{"formula": "L12 Pd3Fe (111) surface", "case": "film thickness 9.0 Å", "xc": "MEAM (force field)", "surface energy [J/m^2]": 1.8}
{"formula": "monoclinic CoCu2 intermetallic", "sg": "C2/m", "case": "(110) face, film thickness 9.4 Å", "xc": "DFT (r2SCAN)", "remark": "doubtful: it includes the strain energy of another functional's geometry", "surface energy [J/m^2]": 2.1}
{"formula": "Pb4SnSe5", "sg": "I4/mmm", "case": "(100) surface, 4.3 Å film", "xc": "DFT (PBE)", "remark": "doubtful: it includes the strain energy of another functional's geometry", "surface energy [J/m^2]": 0.2}
{"formula": "TiO2-B (001) surface", "case": "film thickness 12.5 Å", "observed": "TiO2 (rutile, P42/mnm): mean surface energy = 2.2 J/m² (calorimetry)", "xc": "DFT (PBEsol)", "surface energy [J/m^2]": 0.6}